At the LDA level, an Ag-on-Mg substitution (Ag(Mg)) in tetragonal Ga₇MgBa₂ (space group P-4m2) (1 in 4) (remark: doubtful: it includes the strain energy of another functional's geometry) shows a substitution energy E_sub of 0.2 eV.
According to PET-OMat-S (machine-learned potential), Zn substituting for Cd in TlCdZrF7 (space group Cmcm) (1 in 4) has a substitution energy E_sub of -0.1 eV.
According to PBEsol+D3, an O-on-N substitution (O(N)) in triclinic AlIn₅NP₅ (space group P1) (1 in 4) (remark: doubtful: it includes the strain energy of another functional's geometry) has a substitution energy E_sub of -2.1 eV.
According to HSE06, a Fe-on-Co substitution (Fe(Co)) in hexagonal In₉Co₂Ca (space group P6/mmm) (1 in 6) has a substitution energy E_sub of 1.4 eV.
According to MS-B86bl, a Cd-on-Ag substitution (Cd(Ag)) in cubic AgPdSrBa (space group F-43m) (1 in 8) (remark: doubtful: it includes the strain energy of another functional's geometry) has a substitution energy E_sub of 0.1 eV.
According to r²SCAN+D3(BJ)-ATM, Ir substituting for Si in CrB-type ScSi (space group Cmcm) (1 in 14) has a substitution energy E_sub of 0.2 eV.
According to PBEsol, a W-on-Nb substitution (W(Nb)) in tetragonal Ru₆MoNb (space group P4/mmm) (1 in 4) has a substitution energy E_sub of 0.4 eV.
At the BEEF-vdW level, Zr substituting for Ca in Ca2Al2O5 (space group Ima2) (1 in 8) (remark: doubtful: it includes the strain energy of another functional's geometry) shows a substitution energy E_sub of 3.5 eV.
According to PET-MAD-S 1.6 (machine-learned potential), a Mg-on-Sc substitution (Mg(Sc)) in trigonal Sc₂C (space group P-3m1) (1 in 18) has a substitution energy E_sub of 0.8 eV.
According to r²SCAN, a Nb-on-vanadium substitution (Nb(V)) (site 2 of 8) in monoclinic CoIrV₂Ge₂ (space group Pm) (1 in 16) has a substitution energy E_sub of -0.2 eV.
According to PBEsol, a vanadium-on-Fe substitution in naquite (FeSi) (1 in 16) has a substitution energy E_sub of 0.6 eV.
According to SevenNet-l3i5 (machine-learned potential), Ca substituting for Mg (11-fold site) in Mg4Ag2Cu (space group R-3m) (1 in 16) has a substitution energy E_sub of 0.2 eV.